{"compound": "Si dangling bond backed by two Si and one Ge near the interface of the HfO₂/SiO₂ stack on Si₀.₇₅Ge₀.₂₅(001) strained to Si", "system": "0.4 Å into the Si0.75Ge0.25 from interface 1, the upper (001) face of Si0.75Ge0.25 against SiO2, total charge 0, reaction: Si• + HCl → Si-Cl + H", "method": "RPBE + transition-state theory with a kT/h prefactor", "remark": "one path at one site in one model; the released atom ends up bonded, not free; an end point may not be fully relaxed; not checked against measurements", "log10 of the zero-point-corrected forward rate per second (at 125 °C)": 0.3, "log10 of the zero-point-corrected forward rate per second (at 400 °C)": 5.7}
{"compound": "Si DB backed by three Si atoms near the Si(001)/SiO₂ interface", "system": "0.7 Å into the Si from interface 2, total charge 0, reaction: Si-F + H2O → Si-OH + HF", "method": "HSE06 + transition-state theory with a kT/h prefactor", "remark": "one path at one site in one model; not checked against measurements", "log10 of the zero-point-corrected forward rate per second (at 125 °C)": -0.4, "log10 of the zero-point-corrected forward rate per second (at 400 °C)": 5.3, "log10 of the zero-point-corrected reverse rate per second (at 125 °C)": 2.1, "log10 of the zero-point-corrected reverse rate per second (at 400 °C)": 6.8}